Simulation summary

1. TiNb2N3 [P-6m2], (11-20) surface, 4.4 Å film: PBEsol DOS within ~0.2 eV of E_F 0.748 states/eV per atom
2. Al4CrHf [Pmma], point defect Sc_{Hf}, 25% Sc doping: PBEsol+DMFT maximum long-time d-shell magnetic moment in the paramagnetic phase 1.408 μ_B, largest instantaneous d-shell magnetic moment 2.354 μ_B
3. GaSe2 [P-1], sheet, 1-layer: r2SCAN+D3(BJ) hole eff. mass (directional harmonic avg.) 1.808 m0
4. BaMn2Ge2 [I4/mmm], (100) surface, 8.1 Å film: r²SCAN calculated band gap 0.00 eV